Calculated properties

At the r2SCAN+rVV10 level, WCrO6 [Pm, No. 6] (remark: doubtful) shows a theoretical band gap of 1.3 eV.

According to r2SCANh, In3AlGa2N6 [P31m, No. 157] has a theoretical band gap of 1.8 eV.

According to PBEsol, cubic Ag2O (111) (10.9 Å film) has a theoretical band gap of 0.4 eV. As measured, bulk Ag2O (Pn-3m) has a band gap of 1.4 eV.

At the GLLB-SC level, BSb [F-43m, No. 216] shows a theoretical band gap of 1.1 eV.